Calculated properties

amorphous sp²-bonded BN, reaction B-N + HBr → B-Br + H-N of one molecule with one B-N bond, at one 1.44 Å bond picked as typical, with the attacked B bonded to 3 N, and the leaving N to 3 B at angles of 110° and 119° to the bond, in the product by r2SCAN+rVV10 (remark: the glass is a bond-switching model) → partial charge of the attacked boron from Bader analysis 2.06 e, Bader charge on the leaving N atom -1.92 e, Bader charge of the bromine from the molecule -0.59 e, AIM charge on the hydrogen atom being transferred 0.42 e
amorphous SiBCN with 8 at.% H (Si28B24N54C8H10 model), reaction B-C + CH3OH → B-OCH3 + H-C of one molecule with one B-C bond, at one 1.53 Å bond picked for a low transition state, with the attacked B bonded to 2 N and 1 C, and the leaving C to 2 B and 2 Si at angles of 86°, 113° and 129° to the bond, at the transition state by r2SCAN+rVV10 (remark: the glass is a bond-switching model) → partial charge of the attacked boron from Bader analysis 2.24 e, Bader charge on the leaving C atom -2.49 e, Bader charge of the oxygen from the molecule -1.25 e, AIM charge on the hydrogen atom being transferred 0.46 e